Computed values

Calculations on Pd on the Al site (Pd_Al) in w-aluminium nitride (charge +1, spin 1, about C3v symmetry, nucleus: N with 3 Al at 1.88 to 1.91 Å and 1 Pd at 2.04 Å, 2.04 Å from the atom with the most spin, mean of 3 alike) with r2SCAN on HSE06 geometries yield a ¹⁴N nuclear quadrupole coupling constant of 3.08 MHz and an integrated spin magnetization in the atom's Voronoi volume of 0.322 electrons.